Calculated properties

When a free-standing 2.92 nm thick (110) film of W [Im-3m] (13 atomic layers, 300 K, current along [1-1-1]) is calculated with PBEsol on rescaled r2SCAN geometries (remark: not checked against measurements), the ballistic electrical conductance per unit width with a rigid -0.2 eV shift of the Fermi level is 35.2 G₀/nm, the ballistic electrical conductance per unit width with a rigid -0.1 eV shift of the Fermi level is 35.9 G₀/nm, the ballistic electrical conductance per unit width with a rigid +0.1 eV shift of the Fermi level is 41.9 G₀/nm and the ballistic electrical conductance per unit width with a rigid +0.2 eV shift of the Fermi level is 45.0 G₀/nm. When an In atom (bonded to 6 O at 2.13 to 2.20 Å) in amorphous InGaZnO4 (defect-free, quenched sample 7) is calculated with r2SCAN with semicore states (remark: such values missed their lab check, which had only other elements; a learned potential made the glass), the ¹¹⁵In nuclear quadrupole coupling constant (C_Q) is 213 MHz. We ran r2SCAN+rVV10 with HSE06 band edges on an interstitial chlorine atom (Cl_i) in AlSb (aluminum antimonide) [F-43m, #216] (with the pure elements as reservoirs) (remark: a lower state may be missing; not checked against measurements) and found that its defect formation energy with E_F halfway between the VBM and CBM is 0.05 eV and its favoured charge state with the Fermi energy at the middle of the band gap is -1 e. When an O atom (bonded to 2 In and 1 Ga at 1.79 to 2.12 Å) in amorphous mixed oxide of indium, gallium and zinc in the atomic proportions 2:2:1 (defect-free, quenched sample 4) is calculated with LAK on r2SCAN geometries (remark: such values missed their lab check; a learned potential made the glass), the ¹⁷O NMR quadrupolar coupling parameter C_Q is 5.25 MHz. We ran ωB97X-D3(BJ) on the gas-phase oxidative addition IrCp(CO) + SiH2Cl2 → Ir(SiH2Cl)CpCl(CO) and found that its molar reaction entropy Δ_rS at T = 298 K and p = 1 bar is -186.2 J/(mol K) and its ZPE contribution to the enthalpy of reaction is 6.6 kJ mol⁻¹. When the reaction HF(g) → HF(surface, split or whole) on fluorinated rutile SnO2(110), with 4.7 terminal F and 4.7 bridging F per nm², after adsorbing 1.6 HF per nm² (1.29 nm² cell) is calculated with HSE06//r2SCAN+rVV10 (remark: not checked against measurements; sensitive to the slab's thickness), the coverage-averaged reaction energy, 0 → this coverage is -0.25 eV and the mean ΔE_rxn from 0.8 nm⁻² up to this coverage is -0.26 eV. When an In atom (bonded to 5 O at 2.04 to 2.42 Å) in amorphous In-Ga-Zn oxide (In:Ga:Zn = 2:1:1) (defect-free, quenched sample 6) is calculated with r2SCAN with semicore states (remark: such values missed their lab check, which had only other elements; a learned potential made the glass), the ¹¹⁵In nuclear quadrupole coupling constant (C_Q) is 253 MHz. We ran HSE06 on r2SCAN+rVV10 geometries on a vacancy of O at the 180° domain wall on (010) in polar orthorhombic (Pca21) Hf0.5Zr0.5O2 (with the tetragonal pattern reversed and the polar layers in register, which is locally Pbca, cations ordered in planes that alternate along c, at +1% biaxial strain across the polar axis, charge +2, defect at (0.25, 0.25, 0.25) of the non-polar parent's cell, 4-fold O site, one defect per 53 Å² of wall) (remark: not checked against measurements; uncorrected for its images' field, which can attract the wall) and found that its defect binding energy at the domain wall, where positive values favour binding is 0.004 eV and its absolute difference in defect energy between the two domains is 0.057 eV. We ran ωB97M-V//ωB97X-D3(BJ) on gaseous XeF4 (name: xenon tetrafluoride) (remark: not checked against measurements) and found that its ionisation energy (vertical) is 13.14 eV, its adiabatic IE is 12.47 eV and its vertical EA is 1.60 eV. When decomposition of adsorbed SiH2OH to adsorbed SiH2 and adsorbed OH on the Ru(0001) surface is calculated with rev-vdW-DF2 (remark: this method missed its lab check; a bond is so stretched that an adsorbate may be little more than its pieces; the barrier may be far too high, as the path may not begin at the reactant's lowest pose), the reaction barrier measured from the adsorbed reactant is 1.10 eV. When SiBr3CH3(ads) on Mo(110) is calculated with detailed balance with unit sticking on rev-vdW-DF2 (remark: this method missed its lab check on binding energies), the log10 of the rate constant for desorption in s⁻¹ at 200 °C is 6.2, the log10 of the rate constant for desorption in s⁻¹ at 300 °C is 7.9 and the log10 of the rate constant for desorption in s⁻¹ at 400 °C is 9.1. When an adlayer of acac on Sc/Si-terminated ScSi(010) (axes c < a < b) (1.6 nm² cell, acac: acetylacetonate) is calculated with RPBE//rev-vdW-DF2 (remark: not checked against measurements), the integral formation energy per adsorbate at 0.6 nm⁻² coverage, vs. CH4(g), H2O(g) and H2(g) is 4.29 eV, the integral formation energy per adsorbate at 2.5 nm⁻² coverage, vs. CH4(g), H2O(g) and H2(g) is 4.07 eV and the integral formation energy per adsorbate at 3.1 nm⁻² coverage, vs. CH4(g), H2O(g) and H2(g) is 4.23 eV. We ran PBEsol on Al diffusion along the Σ11 symmetric tilt grain boundary of fcc Cu with boundary plane (113) and tilt axis [1-10] (remark: the same calculation in r2SCAN missed its lab check) and found that its activation enthalpy of diffusion in the [1-10] direction, including any defect formation enthalpy is 1.41 eV, its activation enthalpy of diffusion in the [33-2] direction, including any defect formation enthalpy is 1.90 eV, its change in diffusion activation energy from bulk to boundary (direction of lowest activation energy) is -0.57 eV and its activation energy in the easiest direction minus the bulk value, plus the segregation energy is -0.69 eV. We ran PBEsol (partly with r2SCAN force constants) + T-matrix and Boltzmann transport on substitutional barium on the carbon site (Ba_C) in 3C-silicon carbide [F-43m, #216] (charge +4, no free-carrier scattering, 1e20 defects/cm³) (remark: the same calculation in r2SCAN missed its lab check on dopants that give free carriers; the defect's scattering is probably a little low; from a small supercell, whose images affect the defect strongly) and found that its mean defect scattering rate of 2 THz phonons is 1400 ns⁻¹, its mean defect scattering rate of 3 THz phonons is 14 ns⁻¹, its mean defect scattering rate of 4 THz phonons is 18 ns⁻¹, its mean defect scattering rate of 6 THz phonons is 56 ns⁻¹, its mean defect scattering rate of 8 THz phonons is 190 ns⁻¹ and its mean defect scattering rate of 12 THz phonons is 200 ns⁻¹. We ran RPBE//rev-vdW-DF2 on CO2 adsorbed on Rh(111) precovered with 6.0 O per nm² (1.01 nm² cell) (remark: the same calculation in rev-vdW-DF2 missed its lab check on clean surfaces) and found that its surface binding energy of the adsorbate, E_b (negative if bound) is 0.17 eV and its coverage-induced change in adsorption energy from the clean surface (positive if weaker) is 0.06 eV. When the titanium vacancy (V_Ti) in tetragonal strontium titanate [I4/mcm, #140] (charge -3, spin 1/2, about C1 symmetry) is calculated with DD-PBE0 on HSE06 geometries (remark: this charge is never the stable one; some of the distortion may be the host's own), the total spin-up minus spin-down population of the O atoms is 1.05 electrons, the total spin-up minus spin-down population of the Sr atoms is -0.01 electrons and the total spin-up minus spin-down population of the Ti atoms is -0.04 electrons. We ran CCSD(T)//ωB97X-D3(BJ) on the gas-phase dissociative ionization e⁻ + AsH2(CF3) → AsH2 + CF3⁺ + 2 e⁻ (remark: not checked against measurements) and found that its thermodynamic energy threshold E_thr at 0 K is 11.73 eV. We ran r2SCAN+rVV10 on Al(111) with Zn in a quarter of its top layer (remark: the added element's arrangement is assumed) and found that its WF is 4.08 eV. We ran r2SCAN on an O atom (bonded to 3 Ga; 3.56 Å from the defect) at an O vacancy (charge 0; the missing O was bonded to 3 Ga; nearest metals Ga at 1.4 Å, Ga at 1.6 Å, Ga at 2.1 Å, Ga at 2.8 Å and Ga at 3.4 Å) in amorphous mixed oxide of indium, gallium and zinc in the atomic proportions 1:4:1 (remark: such values missed their lab check; a learned potential made the glass) and found that its ¹⁷O NMR quadrupolar coupling parameter C_Q is 5.90 MHz and its EFG asymmetry parameter η is 0.26. When Cl_O in amorphous In-Ga-Zn-O (In:Ga:Zn = 5:1:6) (at an O site originally bonded to Zn at 1.94 Å, Zn at 1.97 Å, Zn at 2.03 Å, In at 2.10 Å, Fermi level at the conduction band minimum, against ½Cl2 and ½O2) is calculated with HISS (remark: a learned potential made the glass; not checked against measurements; one site in one model), the energy of formation for charge state +1 is 1.78 eV. We ran r2SCAN+rVV10//rev-vdW-DF2 on CHNH* dissociation to CH* + NH* on Si-terminated TiSi2 (C54) (111) (remark: the same calculation in rev-vdW-DF2 missed its lab check; the surface itself rearranges) and found that its reaction barrier measured from the adsorbed reactant is 1.05 eV. We ran HSE06 on Ni on Hf's site in monoclinic HfO2 [P21/c] (in its lowest form at each charge) (remark: the spin is unsure; the supercell may bias an open shell's anisotropy; not checked against measurements) and found that its thermodynamic transition level ε(-1/-2) relative to the valence band maximum at a hydrostatic volumetric strain of -1.5% is 1.516 eV, its thermodynamic transition level ε(-1/-2) relative to the valence band maximum at a hydrostatic volumetric strain of +1.5% is 1.363 eV, its ε(-1/-2) − E_VBM at -2% biaxial (001) strain is 1.740 eV, its ε(-1/-2) − E_VBM at +2% biaxial (001) strain is 1.252 eV, its CTL (-1/-2) referenced to the valence band edge at -1% strain, uniaxial loading along [100] is 1.502 eV and its CTL (-1/-2) referenced to the valence band edge at +1% strain, uniaxial loading along [100] is 1.368 eV. We ran HSE06 on r2SCAN+rVV10 geometries on t-HfO2:Al (P42/nmc) with 6.25% Al on the cation sublattice and 1.56% charge-compensating V_O on the O sublattice (stress-free, one quasi-random Hf30Al2O63 cell) (remark: not checked against measurements; the tetragonal cell is distorted, and is tetragonal only on average) and found that its energy of the highest filled state with respect to the polar Pca2_1 phase's, with the anions as the alignment reference is -0.05 eV and its CBM position referenced to the CBM of the polar Pca21 phase, using anion alignment is 0.44 eV. We ran HSE06 on the adsorbed Ti atom on suspended monolayer SnS with the puckered, black-phosphorus-like structure (remark: the same atoms are lower as another defect; one charge is never the lowest in HSE06 (negative U); such values missed their lab check) and found that its (1+/0) donor level above the valence band is 1.26 eV, its (1+/0) donor level below the conduction band is 0.97 eV, its (+1/0) charge transition level relative to the vacuum level is -3.95 eV, its (0/1-) acceptor level above the valence band is 1.26 eV, its (0/1-) acceptor level below the conduction band is 0.97 eV and its (0/-1) charge transition level relative to the vacuum level is -3.95 eV. When the reaction MoCl5 → MoCl4* + Cl* at a full inhibitor layer of aniline (bound by aniline + OH* → C6H6N* + H2O; 3.9 per nm²) on a-Ta2O5 with an OH site density of 4.7 sites/nm² (1.27 nm² cell, gas at 10 Pa) is calculated with transition-state theory on rev-vdW-DF2//r2SCAN+rVV10 (remark: not checked against measurements; from a constrained structure, not a true saddle; its electronic state is in doubt; one patch of a glass that a learned potential made; the adsorbed precursor is ionized, so this holds only at about one per cell; the constraint may raise the top; the slab has a lower form; with estimated vibrations), the log10 of the rate constant from the adsorbed state in s⁻¹ at 400 °C is -5.4. When Mg-Hf co-doped wurtzite AlN with 16.7% Mg and 16.7% Hf on the cation sites ((0001) film at 0% biaxial strain, one quasi-random Al32Mg8Hf8N48 cell) is calculated with r2SCAN (remark: not checked against measurements), the static dielectric tensor component ε_11 = ε_22 at constant strain (3 ∥ c) is 8.92 and the static dielectric constant parallel to c at constant strain, ε_∥^S is 11.90. We ran RPBE//r2SCAN+rVV10 on the etch step (*Ge)2(*GeH)Si(OH) + H2O(g) + H2O(g) → (*Ge)2Si(OH)2 + *GeH2 + H2O(g) (H2O breaking the Si-Ge dimer bond, with a second H2O as the proton's relay) on (100)-oriented Si0.5Ge0.5 with a 2×1 surface whose dimer atoms each carry one H (at the Si that starts bonded to O at 1.66, Ge at 2.39, Ge at 2.39 and Ge at 2.46 Å, whose 2.46 Å bond breaks, 1.22 nm² cell) (remark: not checked against measurements; one random arrangement of the alloy) and found that its E(slab with both reactants co-adsorbed) − E(slab) − ΣE(isolated molecules) is -0.37 eV, its ΔE_rxn with reactants and products at infinite separation is -0.31 eV, its reaction energy ΔE at the most favourable site found (isolated reactants to isolated products) is -0.36 eV, its relative energy of the adsorbed product state (separated reactants = 0) is -0.29 eV and its desorption energy of the gas-phase product is -0.02 eV. When the reaction CH3CHCHC* → CH2CHCHC* + H* on Si-terminated ZrSi2(021) (axes c < a < b) is calculated with rev-vdW-DF2 (remark: not checked against measurements), the surface reaction energy ΔE, each adsorbate in its own cell is -0.15 eV. When randomly placed Si vacancies in NbSi2 [P6222] (3.2 per 100 lattice sites, or 5% of the Si sites) is calculated with r2SCAN on PBEsol geometries, the approx. Nb share of PDOS(E_F) is 85 % and the approx. Si share of PDOS(E_F) is 15 %. We ran DLPNO-CCSD(T)/CBS//B3LYP-D4 plus ωB97M-V/SMD solvation on the aqueous cleavage of the Si-Si bond of Si(OH)3-SiH3 (a cluster model of silicon) by HO2⁻ (keeping its O-O bond) (3 further explicit waters, etchant at 1 mol/L, associative path) (remark: this method missed its lab check) and found that its ΔG‡ at 25 °C (maximum rise in G from the reactants or any prior minimum) is 49.5 kJ mol⁻¹ and its log10 of the pseudo-first-order Eyring rate constant per bond in s⁻¹ at 25 °C and 1 mol/L etchant is 4.1. We ran r2SCAN+rVV10//rev-vdW-DF2 on CH3CH2CH2CH3* on Co/Si-terminated CoSi(100) (remark: the same calculation in rev-vdW-DF2 missed its lab check on binding energies; the slab's lower magnetic state isn't used) and found that its harmonic free energy of adsorption at 10 Pa and 200 °C is 0.50 eV, its harmonic free energy of adsorption at 10 Pa and 300 °C is 0.73 eV and its harmonic free energy of adsorption at 10 Pa and 400 °C is 0.96 eV. When the aqueous cleavage of the Si-N bond of Si(NH2)3-NH2 (a cluster model of silicon nitride) by water (helped by NH4⁺) (3 further explicit waters, etchant at 1 mol/L, associative path) is calculated with r2SCAN-D4/SMD//B3LYP-D4 (remark: this method missed its lab check; ωB97M-V's Si-N barriers are far below those from measured etch rates), the ΔG‡ at 25 °C (maximum rise in G from the reactants or any prior minimum) is 36.1 kJ mol⁻¹ and the log10 of the pseudo-first-order Eyring rate constant per bond in s⁻¹ at 25 °C and 1 mol/L etchant is 6.5.